| compound | space group | system | functional | remark | result | measured |
|---|---|---|---|---|---|---|
| Zn2Mg2S3Se | Pm, No. 6 | - | PBE | - | E_form -1.04 eV/atom | - |
| SnCu2Ag | Amm2, No. 38 | under biaxial strain of +1% in the (100) plane | SevenNet-0 (machine-learned potential) | - | strain energy 0.612 meV atom⁻¹; average of the two in-plane principal stresses (tension taken as positive) 0.591 GPa | - |
| ordered Ga0.5Al0.5N | P3m1, No. 156 | under biaxial strain of +0.5% in the (0001) plane | PBE | - | ε_zz (z normal to the (0001) plane) -0.238 % | - |
| TaWTiC3 | P3m1, No. 156 | -1.5% biaxial strain in (0001), no Poisson relaxation | PET-MAD-S 1.6 (machine-learned potential) | - | strain energy 9.088 meV atom⁻¹; average of the two in-plane principal stresses (tension taken as positive) -9.551 GPa | - |
| Sn2CdAu | P-6m2, No. 187 | under uniaxial strain of -1.2% in the [11-20] direction | PBE | - | atomic volume 25.8 Å^3/atom | - |
| ZrHf3Si4 | Pmmm | - | PBEsol | - | density ρ 8.960 g/cm³; mean NN distance 2.713 Å; lattice constant a 3.861 Å; unit-cell parameter b 4.639 Å; unit-cell parameter c 7.646 Å; first-shell ⟨d⟩ at the Hf site 2.906 Å | - |
| alpha-anhydrous magnesium chloride | R-3m, No. 166 | under biaxial strain of -1.2% in the (0001) plane | MACE-MPA-0+D3(BJ) (machine-learned potential) | - | lowest optical-branch frequency at the BZ center (negative for an imaginary mode) 157.2 cm⁻¹ | - |
| Au2LaSi2 | I4/mmm, No. 139 | - | PBE | - | density ρ 9.883 g/cm³; mean NN distance 2.650 Å; lattice constant a 4.382 Å; unit-cell parameter c 10.31 Å; average distance from the Au site to its 4 nearest neighbors 2.596 Å | a = 4.337, c = 10.18 Å (ThCr2Si2 type, X-ray powder diffraction) |
| PbInSi | P6_3/mmc, No. 194 | - | MACE-MPA-0 (machine-learned potential) | - | E_form 0.36 eV/atom | - |
| HgBiO2 | P63/mmc | - | PBE+D3 | doubtful: it includes the strain energy of another functional's geometry | E_form -0.68 eV/atom | - |
| HfRu2MoO8 | P2/m | - | LDA | - | calculated energy band gap 0.00 eV | - |
| Cu2GdLaO4 | C2/m, No. 12 | - | PBE | - | atomic volume 17.4 Å^3/atom | - |